With DFT (PBEsol), we obtain for a neutral Te vacancy in Ge2STe in Pm (32-atom cell, from the pure elements) a defect formation enthalpy ΔHf of 1.50 eV.

With DFT (PBEsol), we obtain for a neutral O vacancy defect (next to 1 Sn and 1 Zr) in Ba3ZrSnO7 in I4mm, tetragonal (24-atom cell, from the pure elements) a defect formation enthalpy ΔHf of 4.68 eV.

Calculations on a neutral native Ga interstitial in LiGaSSe in P3m1, trigonal (36-atom cell, from the pure elements) with DFT (PBE) (remark: doubtful) yield a defect formation enthalpy ΔHf of 1.48 eV.

Calculations on a neutral Cd interstitial in Cd3SSeTe in P3m1 (24-atom cell, from the pure elements) with SevenNet-0 (machine-learned potential) yield a defect formation enthalpy ΔHf of 0.92 eV.

With DFT (PBE), we obtain for a neutral N vacancy defect (next to 2 Ge and 1 Si) in Ge3Si3N8 in R3, rhombohedral (28-atom cell, from the pure elements) a defect formation enthalpy ΔHf of 3.04 eV.

Calculations on a neutral Hg vacancy defect in Hg4TeS3 in P-43m, cubic (32-atom cell, from the pure elements) with LAK (remark: doubtful: it includes the strain energy of another functional's geometry) yield a defect formation enthalpy ΔHf of 0.93 eV.

With DFT (PBE), we obtain for a neutral Si vacancy defect in willemite-II Si3N4 (28-atom cell, N-rich) a defect formation enthalpy ΔHf of 7.92 eV.

Calculations on a neutral Ba vacancy defect in BaAgAs in P63/mmc, hexagonal (24-atom cell, from the pure elements) with LAK (remark: doubtful: it includes the strain energy of another functional's geometry) yield a defect formation enthalpy ΔHf of 3.71 eV.

With DFT (PBEsol), we obtain for a neutral Ge vacancy defect (site 1 of 4) in Sn2Ge7Si7 in C2, monoclinic (32-atom cell, from the pure elements) (remark: doubtful) a defect formation enthalpy ΔHf of 2.44 eV.

With DFT (PBEsol), we obtain for a neutral N vacancy defect (next to 3 Ge and 1 Mg) in MgGeN2 in R3m, rhombohedral (28-atom cell, from the pure elements) a defect formation enthalpy ΔHf of 2.70 eV.

With r2SCAN meta-GGA, we obtain for a neutral Si-on-Ir antisite defect in ThCr2Si2-type YIr2Si2 (25-atom cell, from the pure elements) a defect formation enthalpy ΔHf of 2.82 eV.

Calculations on a neutral Be vacancy defect in KBe2BO3F2 in R32, rhombohedral (36-atom cell, from the pure elements) with SevenNet-0 (machine-learned potential) yield a defect formation enthalpy ΔHf of 8.57 eV.

With SevenNet-0 (machine-learned potential), we obtain for a neutral native Se interstitial in Li2CSe3 in P63/mcm, hexagonal (36-atom cell, from the pure elements) a defect formation enthalpy ΔHf of 0.64 eV.

With MACE-MPA-0 (machine-learned potential), we obtain for a neutral I vacancy defect (site 2 of 2) in Ge3Br2I4 in P-3m1, trigonal (36-atom cell, from the pure elements) (remark: doubtful: it includes the strain energy of another functional's geometry) a defect formation enthalpy ΔHf of 1.82 eV.

With rev-vdW-DF2, we obtain for a neutral native Si interstitial in BaSi6N8O in Imm2, orthorhombic (32-atom cell, from the pure elements) (remark: doubtful: it includes the strain energy of another functional's geometry) a defect formation enthalpy ΔHf of 4.64 eV.

Calculations on a neutral P vacancy defect (site 3 of 5) in In4AlP5 in Cm, monoclinic (30-atom cell, from the pure elements) with DFT-LDA (remark: doubtful: it includes the strain energy of another functional's geometry) yield a defect formation enthalpy ΔHf of 2.65 eV.

Calculations on a neutral Sn-on-Se antisite defect (site 3 of 3) in SnPtSSe3 in P3m1, trigonal (24-atom cell, from the pure elements) with r2SCAN meta-GGA (remark: doubtful: it includes the strain energy of another functional's geometry) yield a defect formation enthalpy ΔHf of 0.66 eV.

Calculations on a neutral Hg vacancy defect in HgZnSSe in R3m, rhombohedral (28-atom cell, from the pure elements) with PET-OMat-S (machine-learned potential) yield a defect formation enthalpy ΔHf of 2.32 eV.

With optB88-vdW, we obtain for a neutral Ta-on-Mo antisite defect in a sheet of TaMoS4 (36-atom cell, from the pure elements) (remark: doubtful: it includes the strain energy of another functional's geometry) a defect formation enthalpy ΔHf of -0.76 eV.

Calculations on a neutral As-on-Al antisite defect (next to 4 As) in Al3PAs2 in I-4m2, tetragonal (30-atom cell, from the pure elements) with DFT (PBEsol) (remark: doubtful: it includes the strain energy of another functional's geometry) yield a defect formation enthalpy ΔHf of 2.30 eV.

Calculations on a neutral O vacancy defect (next to 2 Al) in Pb2AlNbO6 in P4/mmm, tetragonal (30-atom cell, from the pure elements) with PW91 (remark: doubtful: it includes the strain energy of another functional's geometry) yield a defect formation enthalpy ΔHf of 4.87 eV.

With DFT (PBE), we obtain for a neutral S vacancy defect (site 1 of 2) in 4H-ZnS (under +2.4% of biaxial strain in the (0001) plane, 32-atom cell, S-rich) a defect formation enthalpy ΔHf of 3.64 eV.

Calculations on a neutral Ga vacancy defect (next to 4 As) in In2GaPAs2 in P1, triclinic (24-atom cell, from the pure elements) with MACE-MPA-0 (machine-learned potential) yield a defect formation enthalpy ΔHf of 2.27 eV.

Calculations on a neutral Hf vacancy defect (5-fold site) in Hf4CN2 in I4/mmm, tetragonal (35-atom cell, from the pure elements) with PET-MAD-S 1.6 (machine-learned potential) yield a defect formation enthalpy ΔHf of 3.93 eV.

Calculations on a neutral O vacancy (next to 2 Ga and 2 In) in InGaO3 in R32 (40-atom cell, from the pure elements) with MACE-MPA-0+D3(BJ) (machine-learned potential) yield a defect formation enthalpy ΔHf of 4.04 eV.

With DFT (PBEsol), we obtain for a neutral C vacancy defect in B1 TaC (32-atom cell, Ta-rich) (remark: doubtful) a defect formation enthalpy ΔHf of -0.85 eV.

With DFT (PBEsol), we obtain for a neutral native N interstitial in HfTiN2 in P4/mmm, tetragonal (32-atom cell, from the pure elements) a defect formation enthalpy ΔHf of 2.33 eV.

With r2SCAN meta-GGA, we obtain for a neutral In-on-Ga antisite defect (site 1 of 2) in InGaAs2 in R3m, rhombohedral (32-atom cell, from the pure elements) (remark: doubtful: it includes the strain energy of another functional's geometry) a defect formation enthalpy ΔHf of -0.08 eV.

With PW91, we obtain for a neutral S vacancy in Cu3NbSe3S in R3m (32-atom cell, from the pure elements) (remark: doubtful: it includes the strain energy of another functional's geometry) a defect formation enthalpy ΔHf of 3.74 eV.

Calculations on a neutral native Te interstitial in trigonal Te (27-atom cell, from the pure elements) with PBE+rVV10L (remark: doubtful: it includes the strain energy of another functional's geometry) yield a defect formation enthalpy ΔHf of 2.56 eV.

Calculations on a neutral O vacancy defect (site 2 of 3) in MgTaNbO6 in P42nm, tetragonal (36-atom cell, from the pure elements) with SevenNet-l3i5 (machine-learned potential) yield a defect formation enthalpy ΔHf of 5.09 eV.

With DFT (PBEsol), we obtain for a neutral interstitial O atom in Ru2ZnGe in P4/mmm, tetragonal (32-atom cell, from the pure elements) a defect formation enthalpy ΔHf of -0.17 eV.